First-principles data

compound & space group & case & functional & remark & result \\
\hline
Si(100)-(2×1):H,OH (one of each per dimer, OH at the same end of every dimer in a row) & - & band of the Hf-N stretch of N bonded to two C and Hf (3 modes per cell) at the reacting site after the step O-H* + Hf(NEtMe)4 → O-Hf(NEtMe)3* + HNEtMe, supercell cross-section 1.2 nm² & r2SCAN+rVV10 & the product may have lower forms & intensity-weighted centroid of the harmonic frequencies 558 cm^-1; harmonic frequency of the deuterated isotopologue (D replacing H) 489 cm^-1 \\
hydroxylated α-Al2O3(0001), with 15.3 bridging OH per nm² & - & gain peak (mostly the O-H stretch of hydrogen-bonded OH bonded to two Al; the lower in wavenumber of 2 such) in the infrared difference spectrum (after less before, reacting groups only, field normal to the surface, 20 cm-1 line width) of the step O-H* + SiPh(OMe)3 → O-SiPh(OMe)2* + MeOH, 1.4 nm² cell & r2SCAN+rVV10 & such values missed their lab check in r2SCAN+rVV10; the product may have lower forms & harmonic frequency 3610 cm^-1 \\
gallium(III) nitride (GaN) & - & F$_\text{N}$-Li$_\text{Ga}$, charge 0, Cs symmetry, local vibrational mode: the 2nd highest of 6, mostly of atoms other than the defect's Li and F & RPBE at r2SCAN's lattice & may lie within the host's longitudinal optical band & harmonic wavenumber for a supercell of 72 lattice sites with single-k-point sampling 743 cm^-1 \\
4H-carborundum & No. 186 & N$_\text{C}$-O$_\text{C}$, 4H polytype, charge -1, C1 symmetry, local vibrational mode: the highest of 2, an asymmetric Si-O-Si stretch & PBEsol at r2SCAN's lattice & - & harmonic vibrational frequency 988 cm^-1 \\
alpha-calcium difluoride & - & O$_\text{F}$-F$_\text{i}$, charge -1, C3v symmetry, local vibrational mode: the 3rd highest of 3, mostly of atoms other than the defect's O and F & PBEsol at r2SCAN's lattice & may lie within the host's longitudinal optical band & harmonic vibrational frequency 433 cm^-1 \\
(-111) facet of monoclinic HfO$_2$ hydroxylated to 2.3 terminal and 2.3 bridging OH sites per nm² & - & band of the Hf-O stretch of OH bonded to Hf (mixed with the torsion of OH bonded to Hf; one mode per cell) at the reacting site before the step OH* + MeSO3H → O3SMe* + H2O, supercell cross-section 1.3 nm² & r2SCAN+rVV10 & such values missed their lab check in r2SCAN+rVV10 & harmonic frequency 536 cm^-1 \\
bare iridium (111) substrate & - & band of the antisymmetric deformation of CH3 bonded to N (the higher in wavenumber of 2 such; 2 modes per cell) at the reacting site before the step NMe2* + H* → HNMe2 (earlier: HNMe2 dissociates at a bond to H), supercell cross-section 1.0 nm² & DFT (PBEsol) & such values missed their lab check in r2SCAN+rVV10 & intensity-weighted centroid of the harmonic frequencies 1396 cm^-1 \\
bixbyite yttrium(III) oxide & - & H$_\text{i}$-H$_\text{i}$, charge 0, C1 symmetry, local vibrational mode: the highest of 6, mainly a stretch of O-H & PBEsol at r2SCAN's lattice & the structure may be metastable in r2SCAN & harmonic vibrational frequency 3189 cm^-1 \\
α-cristobalite SiO$_2$(101) slab bearing 4.9 single silanols (≡Si-OH) per square nanometer of surface & - & band of the torsion of OH bonded to Zr (one mode per cell) at the reacting site before the step Zr-O-H* + Hf(NMe2)4 → Zr-O-Hf(NMe2)3* + HNMe2 (earlier: ZrCl4 binds at O-H and loses Cl as HCl, then H2O replaces the grafted group's Cl with OH, releasing HCl (three times)), supercell cross-section 1.6 nm² & rev-vdW-DF2 & such values missed their lab check in r2SCAN+rVV10; less sure, as it couples to atoms that were held & harmonic frequency 410 cm^-1 \\
zinc-blende AlAs & F-43m & O on As's site next to a vacancy of Al, charge -2, C3v symmetry, local vibrational mode: the 2nd highest of 4 & PBEsol at r2SCAN's lattice & may lie within the host's longitudinal optical band & harmonic wavenumber for a supercell of 64 lattice sites with single-k-point sampling 401 cm^-1 \\
gallium(III) antimonide (GaSb) & - & Be$_\text{Ga}$-V$_\text{Sb}$, charge 0, Cs symmetry, local vibrational mode: the 2nd highest of 3, mainly a stretch of Sb-Be & RPBE at r2SCAN's lattice & - & harmonic wavenumber for a supercell of 64 lattice sites with single-k-point sampling 532 cm^-1 \\
germanium (Ge) & - & S$_\text{Ge}$-O$_\text{i}$, at the measured lattice, charge +2, Cs symmetry, local vibrational mode: the 2nd highest of 3 & RPBE & - & harmonic wavenumber for a supercell of 64 lattice sites with single-k-point sampling 435 cm^-1 \\
bare ruthenium (0001) substrate & - & band of the C-H stretch of CH3 bonded to Ru and Si (the lower in wavenumber of 2 such; 2 modes per cell) at the reacting site after the step SiHMe3 → SiMe3* + H*, supercell cross-section 1.0 nm² & r2SCAN+rVV10 & such values missed their lab check in r2SCAN+rVV10; the product may have lower forms & intensity-weighted centroid of the harmonic frequencies 2608 cm^-1; 0→1 transition wavenumber (Morse oscillator estimate) 2416 cm^-1; harmonic frequency of the deuterated isotopologue (D replacing H) 1905 cm^-1 \\
monoclinic zirconium oxide & No. 14 & N$_\text{O}$-Ti$_\text{Zr}$, charge +4, at a 3-fold site of O, C1 symmetry, local vibrational mode: the 2nd highest of 2, an asymmetric O-N-O stretch & HSE06 at r2SCAN's lattice & its lab check passed, but had no case like this & harmonic vibrational frequency 1007 cm^-1 \\
alpha-stannous oxide & - & V$_\text{Sn}$-H$_\text{i}$, charge -1, C1 but nearly Cs symmetry, local vibrational mode: the 3rd highest of 3, a bend or wag of H across its bond to O & HSE06 at r2SCAN's lattice & - & harmonic vibrational frequency 723 cm^-1 \\
(0001) face of beta-Si$_3$N$_4$ carrying 6.0 NH$_2$ sites and 6.0 NH sites per nm² & - & band of the Si-N stretch of NH2 bonded to Si (mixed with the motion of the slab's own bonds; 3 modes per cell) at the reacting site after the step N-H* + SiMe3(NMe2) → N-SiMe2(NMe2)* + CH4, supercell cross-section 1.5 nm² & r2SCAN+rVV10 & such values missed their lab check in r2SCAN+rVV10; the product may have lower forms & intensity-weighted centroid of the harmonic frequencies 846 cm^-1; harmonic frequency of the deuterated isotopologue (D replacing H) 802 cm^-1 \\
hexagonal lanthanum(III) oxide & No. 164 & Zr$_\text{La}$-O$_\text{i}$, charge +1, at a 6-fold site of O, C1 symmetry, further mode above the host's phonon bands: the only one, largest on an O with 1 Zr, 3 La and 5 O as neighbours & DFT (r2SCAN) & - & harmonic vibrational frequency 614 cm^-1 \\
bare cobalt (0001) substrate & - & gain peak (mostly the C-C stretch of CH bonded to two C) in the infrared difference spectrum (after less before, reacting groups only, field normal to the surface, 20 cm-1 line width) of the step aniline → NHPh* + H* (aniline dissociates at a bond to H), supercell cross-section 0.8 nm² & r2SCAN+rVV10 & such values missed their lab check in r2SCAN+rVV10; the product may have lower forms & harmonic frequency 1456 cm^-1 \\
beta-gallia & - & Be$_\text{Ga}$-V$_\text{O}$, charge +1, at a 4-fold site of Ga and a 3-fold site of O, Cs symmetry, local vibrational mode: the 2nd highest of 2 & PBEsol at r2SCAN's lattice & its lab check passed, but had no case like this & harmonic vibrational frequency 901 cm^-1 \\
indium(III) phosphide (InP) & - & Be$_\text{In}$-P$_\text{In}$, charge -1, Cs symmetry, local vibrational mode: the 3rd highest of 13 found about its light atoms & PBEsol at r2SCAN's lattice & further local modes may be missing; the cell may be too small & harmonic wavenumber for a supercell of 64 lattice sites with single-k-point sampling 458 cm^-1 \\
a-InGaZnO$_4$ with 6.9 surface OH sites per nm² & - & band of the Ga-O stretch of O bonded to Ga and Si (mixed with the Si-O stretch of O bonded to Ga and Si; 2 modes per cell) at the reacting site after the step O-H* + O-SiH2(NEt2)* → (O)2SiH2* + HNEt2 (earlier: SiH2(NEt2)2 binds at O-H and loses NEt2 as HNEt2), supercell cross-section 1.2 nm² & r2SCAN+rVV10 & such values missed their lab check in r2SCAN+rVV10; one small patch, and a learned potential made the glass; the product may have lower forms & intensity-weighted centroid of the harmonic frequencies 544 cm^-1; harmonic frequency of the deuterated isotopologue (D replacing H) 509 cm^-1 \\
CuAu-I ordered InGaAs$_2$ & - & Be$_\text{Ga}$-Si$_\text{In}$, In and Ga in alternate (001) planes (the real alloy is mostly random), charge 0, C1 symmetry, local vibrational mode: the 2nd highest of 6 & DFT (r2SCAN) & - & harmonic vibrational frequency 425 cm^-1; harmonic wavenumber for a supercell of 64 lattice sites with single-k-point sampling 413 cm^-1 \\
bare molybdenum (110) substrate & - & band of the Mo-C stretch of C bonded to three Mo, O and W (mixed with the skeletal bend at C bonded to O and W; skeletal bend at W bonded to five C and four Mo; the higher in wavenumber of 2 such; one mode per cell) at the reacting site after the step W(CO)6 → W(CO)5* + CO*, supercell cross-section 1.1 nm² & r2SCAN+rVV10 & such values missed their lab check in r2SCAN+rVV10; the product may have lower forms & harmonic frequency 459 cm^-1 \\
bare W(110) & - & band of the bend of NH bonded to C and two W (mixed with the bend of CH bonded to two C and W; the lower in wavenumber of 2 such; 2 modes per cell) at the reacting site after the step aniline → NHPh* + H* (aniline dissociates at a bond to H), 1.1 nm² cell & r2SCAN+rVV10 & such values missed their lab check in r2SCAN+rVV10; the product may have lower forms & intensity-weighted centroid of the harmonic frequencies 627 cm^-1 \\